Simulation summary

| compound | space group | case | method | computed band gap [eV] |
|---|---|---|---|---|
| Li2TeO3 (lithium tellurite) | Cc | ε_biax = -1% in the (100) plane | PBE0@PBE | 4.64 |
| BaSrZr2O6 | Amm2 | - | HSE06@PBE | 5.09 |